DFT results

| Crystal | Symmetry | System | experiment | Functional | Remark | Result |
|---|---|---|---|---|---|---|
| LiBiO₂ | P2₁/m | - | - | PBEsol+D3(BJ) | - | E_f -1.5 eV per atom |
| PbB₂Se₄ | I422 | - | - | WC | - | E_f -0.3 eV per atom |
| Fe3Ni | P4/mmm | - | - | DFT (PBEsol) | doubtful | average vF 2.252 10⁵ m/s |
| NbMoRu₂Co₂ | Cm | -1% biaxial strain in the (001) plane | - | r2SCAN meta-GGA | - | mean atomic volume 13 Å³ per atom |
| Hf₂WS₂Se₄ | P3m1 | +2.4% uniaxial strain along [1-100] | - | r2SCAN+rVV10 | - | mean atomic volume 24 Å³ per atom |
| Cl | Cmce | at 3 GPa | - | G0W0+BSE | - | binding energy of the first direct exciton 2.122 eV; index of refraction n at a wavelength of 589 nm accounting for electron-hole attraction 1.916 |
| MnGe₄ | Fmmm | - | - | r2SCAN meta-GGA | - | mean atomic volume 18 Å³ per atom |
| BaAlBO₃F₂ | P6₃/m | at 12 GPa | - | DFT (PBEsol) | doubtful: two programs disagree under PBEsol | orientationally averaged effective hole mass (harmonic average) 3.223 m₀ |
| Nb2AlC MAX phase | P63/mmc | +3.6% uniaxial strain along [11-20] | - | MS-PBEl | - | average DOS within approximately ±0.2 eV of the Fermi level 0.392 states/eV per atom |
| TiCo₃Ni₅ | Imm2 | - | - | OFR2 | - | total magnetic moment per atom 0.7 μB per atom |
| Lu2SnSe | R-3m | - | - | r2SCAN+D3(BJ)-ATM | - | calculated electronic band gap 0.0 eV |
| Pb₂FeNbO₆ | Fm3̄m | +0.8% uniaxial strain along [110] | unstrained PbFe0.5Nb0.5O3 (alloy, rhombohedral perovskite, R3): ordered moment 2.55 μB (polycrystal, for Fe, 4.2 K, neutron diffraction) | MVS | not the ground state | largest local magnetic moment (spin contribution) 4.156 μB |
| Ti₂SnPtS₈ | P2/m | +0.5% biaxial strain in the (001) plane | - | GFN1-xTB (tight binding) | doubtful: it relaxed to a cell whose proportions differ from the given one's by over 8% | mean atomic volume 17 Å³ per atom |
| Ti₅TaRu₆ | Cmmm | -1% biaxial strain in the (100) plane | - | vdW-DF2 | - | average DOS within approximately ±0.4 eV of the Fermi level 0.557 states/eV per atom |
| Pd₄Al | I4/m | - | - | LAK | doubtful: it includes the strain energy of another functional's geometry | E_f -0.4 eV per atom |
| Na₂AlScTe₄ | P2/m | - | - | DFT (PBEsol) | - | lowest zone-centre optic mode frequency (negative when imaginary) 42.29 cm⁻¹ |